Calculated properties

two layers of pseudomorphic Mo on Ru(0001)
functional: r²SCAN+rVV10
remark: the added element's arrangement is assumed
d-band centre of top-layer Mo relative to the Fermi level: -0.12 eV